First-principles data

Task: estimate the transition-state theory on rev-vdW-DF2//r²SCAN+rVV10 result for the reaction O-H* + Si(OH)(OtBu)3 → O-Si(OtBu)3* + H2O (Si(OH)(OtBu)3 = tris(tert-butoxy)(hydroxy)silane) on methylated amorphous SiO2 with 2.8 Si-CH3/nm² and 1.4 OH/nm² (model of SiOCH) (surface cell area 1.45 nm², p = 10 Pa) (remark: this method missed its lab check on sticking probabilities; one patch of a glass that a learned potential made; the slab may have a lower form; with estimated vibrations).
Answer: log10(r_net / s⁻¹) per site at 150 °C, competing reactions neglected -12.0, log10(r_net / s⁻¹) per site at 250 °C, competing reactions neglected -10.6, log10(r_net / s⁻¹) per site at 350 °C, competing reactions neglected -9.5 and log10(r_net / s⁻¹) per site at 450 °C, competing reactions neglected -8.8

Q: What does transition-state theory on rev-vdW-DF2//r²SCAN+rVV10 give for the reaction Ru(dmbd)(CO)3 → Ru(CO)3* + dmbd* (Ru(dmbd)(CO)3 = tricarbonyl(2,3-dimethylbutadiene)ruthenium) at a full inhibitor layer of butanethiol (bound by BuSH → C4H9S* + ½ H2; 5.6 per nm²) on bare (100) face of TiN (surface cell area 1.78 nm², p = 10 Pa) (remark: not checked against measurements; from a constrained structure, not a true saddle; its electronic state is in doubt; the final products' energy is unknown; the inhibitors move aside, over an unknown barrier; the reference layer relaxed to a lower form; with estimated vibrations)?
A: The log10(r_net / s⁻¹) per site at 150 °C, competing reactions neglected is -79.3, the log10(r_net / s⁻¹) per site at 250 °C, competing reactions neglected is -64.8 and the log10(r_net / s⁻¹) per site at 350 °C, competing reactions neglected is -54.9.